r²SCAN run on AlAs [F-43m], intrinsic stacking fault on (111), 2% in-plane biaxial compression (remark: not checked against measurements) finished: fault energy per unit area = 17.1 mJ/m²
LAK + Landauer transport run on F interstitial at the Σ3 (111)[1-10] symmetric tilt grain boundary of CsCl-type NiAl, boundary loaded with 1.76 solute atoms per nm² (remark: the same calculation in r2SCAN missed its lab check on pure metals' clean boundaries; may not be converged) finished: impurity-induced excess boundary resistance (resistance × area) = 0.195 fΩ m², area-specific resistance = 0.912 fΩ m², average reflection probability R = 49.6 %, area-normalised Landauer conductance, G/A = 0.5433 ×10¹⁵ S/m²
HSE run on O vacancy with added Cl near the interface of orthorhombic Hf0.5Zr0.5O2(100) on amorphous SiO2, 0.7 Å beyond interface 1, inside orthorhombic Hf0.5Zr0.5O2 (remark: one site in one model; not checked against measurements) finished: Eb(Cl) at constant q = +1 (vs. free Cl atom, Eb > 0 means bound) = 3.14 eV, Eb(Cl) at constant q = 0 (vs. free Cl atom, Eb > 0 means bound) = 2.81 eV, binding energy (positive if bound) relative to a free Cl atom (Fermi level at the VBM of orthorhombic Hf0.5Zr0.5O2) = -1.28 eV, binding energy (positive if bound) relative to a free Cl atom (Fermi level at mid-gap of orthorhombic Hf0.5Zr0.5O2) = 1.50 eV, binding energy (positive if bound) relative to a free Cl atom (Fermi level at the CBM of orthorhombic Hf0.5Zr0.5O2) = 2.96 eV
HSE06 on r²SCAN geometries run on low-density amorphous InGaZnO4 (4.75 g/cm³), H atom (neighbours Ga at 1.54 Å (which has 3 O), Zn at 2.00 Å (4 O); nearest O at 2.47 and 2.75 Å; H at 2.19 Å) at an O vacancy holding two H (charge 0; as two H on metals; the missing O was bonded to 2 In, 1 Ga and 1 Zn; nearest metals Zn at 2.0 Å, Ga at 2.4 Å, In at 2.5 Å, In at 2.5 Å and Ga at 3.3 Å) (remark: such values missed their lab check, which had only other elements; a learned potential made the glass) finished: ²H quadrupole coupling C_Q (eQV_zz/h) = 0.097 MHz, quadrupole asymmetry parameter η = 0.01
CCSD(T)//ωB97X-D3(BJ) run on the gas-phase dissociative electron attachment e⁻ + PbOF2 → PbOF⁻ + F (remark: not checked against measurements) finished: minimum energy thermochemically required for the reaction at 0 K = -0.65 eV
rev-vdW-DF2 run on MoO2(NH)Br_ads → MoO2Br_ads + NH_ads on Mo2N(001) (β phase, Mo/N surface termination) (remark: this method missed its lab check; the program warned about an electronic state) finished: activation energy from the adsorbed reactant = 1.14 eV
scalar-relativistic LDA run on an isolated pair of neutral Cu and Ga atoms, lowest electronic state found, spin-unrestricted (remark: unlike r2SCAN's) finished: net number of unpaired electrons at 0.45 Å = 0.00, net number of unpaired electrons at 1.3 Å = 0.00
rev-vdW-DF2 on r²SCAN+rVV10 geometries run on Ag single atom on defective free-standing 1H-WSe2 monolayer with one missing W atom (remark: the same calculation in r2SCAN+rVV10 missed its lab check) finished: maximum binding energy over all sites, relative to the free atom (positive = bound) = 2.75 eV, transition-state energy for penetration relative to the free atom = -2.72 eV, ΔE at the most stable site, relative to an adatom on the defect-free sheet = -2.17 eV, energy of the penetration transition state referenced to the adatom on the pristine sheet = -2.14 eV
HSE06 on r²SCAN geometries run on a-In–Ga–Zn–O with cation ratio In:Ga:Zn = 4:1:1, In atom (bonded to 5 O; 2.72 Å from the defect) at interstitial H (charge -1; as a hydroxyl; nearest metals In at 2.5 Å, Zn at 2.6 Å, In at 2.7 Å, In at 2.7 Å and In at 3.0 Å) (remark: such values missed their lab check, which had only other elements; a learned potential made the glass; it may ionize in a larger cell; metals trap two of the electrons, and in HSE06 such forms are almost never as stable as charge +1) finished: ¹¹⁵In quadrupole coupling C_Q (eQV_zz/h) = -354 MHz
scalar-relativistic Hartree-Fock run on isolated Kr⁰–Kr⁰ atom pair, lowest-energy electronic solution found, classical scattering integral over the repulsive part of the pair potential, energy as ECM (remark: the same calculation in r2SCAN missed its lab check on noble gases' repulsion below 80 eV) finished: momentum-transfer cross section at 100 eV = 5.27 Å², momentum-transfer cross section at 300 eV = 2.99 Å², momentum-transfer cross section at 1000 eV = 1.51 Å², momentum-transfer cross section at 3000 eV = 0.791 Å²
r²SCAN with semicore states run on amorphous ternary oxide containing gallium and zinc in a mole ratio of 2 to 1, Ga atom (bonded to 4 O at 1.81 to 1.92 Å), defect-free, melt-quenched sample 1 (remark: such values missed their lab check; a learned potential made the glass) finished: ⁷¹Ga quadrupole coupling constant (C_Q) = 17.9 MHz
r²SCAN-D4//ωB97X-D3(BJ) run on gas-phase dissociative electron attachment e⁻ + B(CH2SiMe3)Cl2 → B(CH2SiMe3)Cl + Cl⁻ (remark: not checked against measurements) finished: minimum energy thermochemically required for the reaction at 0 K = 1.51 eV
r²SCAN+rVV10 run on Bi-doped, O-deficient tetragonal Hf0.5Zr0.5O2 (P42/nmc) with Bi on 12.5% of cation sites and compensating vacancies on 3.12% of O sites, 0 GPa, Hf14Zr14Bi4O62 quasirandom supercell, single configuration (remark: the tetragonal cell is distorted, and is tetragonal only on average) finished: Born effective charge Z* of Bi (average) = 4.55 e, Born effective charge Z* of Hf (average) = 5.32 e, Born effective charge Z* of Zr (average) = 5.42 e, Born effective charge Z* of O (average) = -2.72 e
r²SCAN run on Hf on In's site with added H near the interface of amorphous HfO2 on amorphous In2O3, 3.0 Å into the amorphous In2O3 from interface 1 (remark: one site in one model; shallow levels aren't counted; includes a wider rearrangement of the stack) finished: equilibrium charge state for EF = E_VBM of a-In2O3 = 4 e, most stable charge state when EF lies at the CBM of a-In2O3 = 2 e
r²SCAN+rVV10//rev-vdW-DF2 run on surface reaction CH3CHCH2_ads → CH2CHCH2_ads + H_ads on CoAl(110), Al/Co termination (remark: not checked against measurements; the slab's lower magnetic state isn't used) finished: reaction energy with each species adsorbed separately = -0.21 eV
HSE06 ΔSCF on r²SCAN+rVV10 geometries run on (101) face of alpha-cristobalite SiO2 carrying 4.9 hydroxyls per square nanometre as single silanols, Mo atom (in Cl3MoO; bonded to O and 3 Cl, and to O of the surface) of the adsorbed product of the step O-H* + MoOCl4 → O-MoOCl3* + HCl, θ = 0.61 nm⁻² (remark: its lab check passed, but had no case like this; its calibration, in a metal, may not carry over; the product may have lower forms; less sure, as electrons probably drifted into a level that the hole pulls down; functionals disagree widely; less sure for a transition metal in a compound) finished: Mo 3d5/2 BE (vs. E_vac of the adsorbate-free surface, one-point calibration to experiment) = 240.36 eV